{"compound": "GaSb", "space_group": "F-43m", "system": "in shear on (001) along [100], other stresses relaxed", "method": "GGA-PBEsol", "remark": "the same calculation in r2SCAN missed its lab check", "ideal shear strength (first maximum of the true stress) [GPa]": 6.11}
{"compound": "CoSi", "space_group": "P2₁3", "system": "B20 structure, shear strain on (001) in the [100] direction, with all other stresses relaxed", "method": "RPBE", "remark": "the same calculation in r2SCAN missed its lab check", "ideal shear strength (first maximum of the true stress) [GPa]": 16.0}
{"compound": "MoP", "space_group": "P6̄m2", "system": "WC structure, sheared on the (0001) plane in the [21̄1̄0] direction, all other stresses zero", "method": "r²SCAN", "remark": "this method missed its lab check; in r2SCAN an instability sets in before the peak", "ideal shear strength (first maximum of the true stress) [GPa]": 27.7, "ideal-strength-to-shear-modulus ratio": 0.158}
{"compound": "BeTe", "space_group": "F-43m", "system": "in shear on (111) along [1-10], other stresses relaxed", "method": "RPBE", "remark": "the same calculation in r2SCAN missed its lab check", "ideal shear strength (first maximum of the true stress) [GPa]": 7.27}